DFT results

r2SCAN gives the (101) face of RbCu4S3 [P4/mmm, tetragonal] an E_surf of 0.33 J/m^2.
r2SCAN gives the (12-1) surface of Bi15AlO24 [P1] an E_surf of 0.24 J/m^2.
r2SCAN gives the (01-12) face of BiAs [R3m, rhombohedral] an E_surf of 0.34 J/m^2.
r2SCAN predicts that the (010) face of Li2Mg6Al [C2/m, monoclinic] has an E_surf of 0.68 J/m^2.
r2SCAN gives the (211) face of MgTi3N [Pm-3m, cubic] an E_surf of 2.26 J/m^2.
r²SCAN+rVV10 predicts that the (11-22) face of LaGaSn [P3m1, trigonal] has an E_surf of 1.01 J/m^2.
r2SCAN gives the (100) face of Zr6Ni16Al7 [Fm-3m, cubic] (spin-paired calculation) an E_surf of 2.33 J/m^2.
r2SCAN predicts that the (110) surface of BaAl4Se7 [Pmn21] has an E_surf of 0.52 J/m^2.
r2SCAN gives the (11-1) face of CaCu3Mn2Ru2O12 [C2/m, monoclinic] an E_surf of 1.36 J/m^2.
r2SCAN gives the (101) surface of Na2ZnSnSe4 [I-4] an E_surf of 0.34 J/m^2.
r2SCAN predicts that the (11-23) face of Nb2Cu3Ga [P63/mmc, hexagonal] has an E_surf of 2.15 J/m^2.
r2SCAN predicts that the (111) face of Hf2NiP [P21/m, monoclinic] (spin-paired calculation) has an E_surf of 1.86 J/m^2.